Computed values

1. ZrHfO4 (Pc), Sb dopant on a Hf site, total magnetic moment 0 μB for q = -3 and 1 μB for q = -4, metastable configuration at q = -4: r2SCAN (remark: one charge is never the lowest (negative U); the same atoms are lower as another defect; one charge would lose its carrier to a band; such energies were too low in their lab check) vertical photoionization energy (electron release from charge -4) 1.17 eV